formula & symmetry & theory & remark & mixing energy relative to La₂Pd and La₂Co in the R3̄m structure [meV atom⁻¹] \\
\hline
La₈CoPd₃ & R3̄m & SOGGA & doubtful: the cell and its end members may not have kept one structure & -6.212 \\